Task: estimate the DD-r2SCAN result for the complex formed by a carbon-on-oxygen substitution and a lanthanum-on-hafnium substitution in monoclinic hafnium(IV) oxide (space group P21/c) (3-fold Hf-coordinated O site, mean distance 2.08 Å, total magnetic moment 1 μB for q = +2 and 2 μB for q = +1, metastable configuration for q = +1) (remark: it has rearranged away from the named sites; one charge is never the lowest (negative U); such barriers missed their lab check, and real ones can be far lower).
Answer: electron capture barrier from Marcus theory (initial charge state +2) 0.25 eV